Calculated properties

Formula; Case; Method; Bi–O interatomic distance (3 closest O neighbours) [Å]; Bi–O bond-stretching force constant (3 nearest O neighbours) [eV/Å²]; 4th to 6th shortest Bi–O interatomic distance [Å]; Radial spring constant between bismuth and the 4th to 6th closest oxygen atoms [eV/Å²]
sapphire (Al2O3); Bi-for-Al substitution, electrically neutral; DFT-PBEsol; 2.14; 12.7; 2.34; 3.4